Simulation summary

Na$_5$CuO$_2$Te (space group P4/mmm), neutral native Cu interstitial ($\mathrm{Cu_{i}}$), 36-atom supercell, referenced to the pure elements
functional: PET-OMat-S (machine-learned potential)
formation energy: 1.84 eV

MgZnIn$_2$As$_2$Se$_2$ (space group Pm)
functional: DFT-LDA
remark: doubtful: it includes the strain energy of another functional's geometry
energy of mixing from ZnInAsSe and MgInAsSe in the R3m structure: 1.170 meV/atom

SbSeCl (space group C2/m), sheet, 2 layers
functional: mTASK
electron affinity: 4.19 eV

strontium manganese fluoride (SrMnF$_6$) (space group R$\bar{3}$m), Cl dopant on a F site ($\mathrm{Cl_{F}}$), 1 out of 24
functional: DFT (PBEsol)
substitution energy: 2.58 eV

In3Te (space group R-3m), (11-20) surface, 4.1 Å film
functional: HSE06 hybrid DFT
remark: doubtful: it includes the strain energy of another functional's geometry
surface energy: 0.31 J/m²

Y-Pt-Zn compound Y$_3$PtZn$_2$ (space group P$\bar{3}$m1), (11$\bar{2}$0) surface plane, film thickness 9.8 Å
functional: r2SCAN+SOC
surface energy: 1.10 J/m²

magnesium lanthanum nickel arsenide (MgLaNi$_2$As$_2$) (space group P$\bar{3}$m1)
functional: WC
density of states within about 0.2 eV of the Fermi level: 0.515 states/eV per atom

strontium molybdenum nitride (SrMoN$_3$) (space group P1), As dopant on a N site ($\mathrm{As_{N}}$) (site 4 of 6), 1 out of 18
functional: DFT (PBEsol)
calculated widest gap near the Fermi level: 0.490 eV
calculated gap between filled and empty levels: 0.490 eV